DFT results

[rev-vdW-DF2//r2SCAN+rVV10] bare Co(0001), reaction Si(nPr)(OMe)3 → C6H15O3Si* + H* (by C-H scission; Si(nPr)(OMe)3 = trimethoxy(propyl)silane), 1.47 nm² cell (remark: not checked against measurements): reaction energy (from the separated reactants to the adsorbed products, with the surface annealed) = -1.09 eV
[rev-vdW-DF2//r2SCAN+rVV10] disordered RuO2 layer on Ru(0001), with 3.8 OH per nm² (a model of ruthenium's native oxide), reaction O-H* + MoO2Br2 → O-MoO2Br* + HBr, 1.57 nm² cell (remark: not checked against measurements; its electronic state is in doubt; one patch of a glass that a learned potential made; the product isn't quite the equation's): reaction energy (from the separated reactants to the adsorbed products) = -0.86 eV, reaction energy (from the separated reactants to the separated products) = -0.29 eV
[r2SCAN+rVV10] bare Pt(111), reaction MoO2Cl2 → MoO2Cl* + Cl* at a full inhibitor layer of acetic acid (bound by AcOH → C2H3O2* + ½ H2; 7.2 per nm²), 1.67 nm² cell (remark: not checked against measurements; includes a rearrangement of the surface; the inhibitors move aside, over an unknown barrier): reaction energy (from the separated reactants to the adsorbed products) = -0.69 eV
[rev-vdW-DF2//r2SCAN+rVV10] bare TiN(100) surface, reaction Mo(cht)(CO)3 → Mo(cht)(CO)2* + CO* (and then CO leaves to the gas; Mo(cht)(CO)3 = tricarbonyl(cycloheptatriene)molybdenum) at a full inhibitor layer of pyridine (bound by pyridine → C5H4N* + ½ H2; 4.5 per nm²), less one molecule per cell,, 1.78 nm² cell (remark: not checked against measurements): reaction energy (from the separated reactants to the adsorbed products) = 1.10 eV, reaction energy (from the separated reactants to the separated products) = 0.88 eV
[HSE06-D3(BJ)//r2SCAN+rVV10] hydroxylated rutile SnO2 (110) slab with 4.7 terminal OH/nm² and 4.7 bridging OH/nm², reaction O-H* + MoCl5 → O-MoCl4* + HCl at a full inhibitor layer of (dimethylamino)trimethylsilane (bound by SiMe3(NMe2) + H* → SiC3H9* + C2H7N; 2.3 per nm²), 1.29 nm² cell (remark: not checked against measurements; sensitive to the slab's thickness): reaction energy (from the separated reactants to the separated products) = 1.16 eV
[rev-vdW-DF2//r2SCAN+rVV10] amorphous HfO2 with 6.7×10¹⁴ OH/cm², reaction Hf(NMe2)4 → HfC8H24N4(H)* (in which the surface's O-H bond parts, with what it took from the surface in brackets; Hf(NMe2)4 = tetrakis(dimethylamido)hafnium) at a full inhibitor layer of FC6H4NH2 (bound by FC6H4NH2 + OH* → C6H5NF* + H2O; 3.3 per nm²), less one molecule per cell,, 1.19 nm² cell (remark: not checked against measurements; one patch of a glass that a learned potential made): reaction energy (from the separated reactants to the adsorbed products) = -1.25 eV
[rev-vdW-DF2//r2SCAN+rVV10] clean Rh(111) surface, reaction MoO2Cl2 → MoOCl2* + O*, 0.99 nm² cell (remark: not checked against measurements; its electronic state is in doubt; r2SCAN+rVV10's magnetism here may be an artefact): reaction energy (from the separated reactants to the adsorbed products) = -1.46 eV
[r2SCAN+rVV10] Ru(0001), with a quarter layer of O in hcp hollows (2×2), reaction [C6H5N]* + Hf(NMe2)4 → NMe2* + [C6H5N]Hf(NMe2)3 (Hf(NMe2)4 = tetrakis(dimethylamido)hafnium) at a full inhibitor layer of aniline (bound by aniline → C6H6N* + ½ H2; 4.0 per nm²), less one molecule per cell,, 1.76 nm² cell (remark: not checked against measurements; what leaves is a radical): reaction energy (from the separated reactants to the separated products) = 1.78 eV